DFT results

Task: estimate the HSE06 result for the point defect Cu_i⁰ in GaAl3P2As2 [R3m] (calculated in a cell of 32 atoms).
Answer: calculated largest gap near EF 1.695 eV and calculated energy gap between occupied and unoccupied states 0.000 eV

Task: estimate the PBEsol result for Na5HCl4 [I4/mmm].
Answer: lowest zone-centre optic mode frequency (negative when imaginary) -65.17 1/cm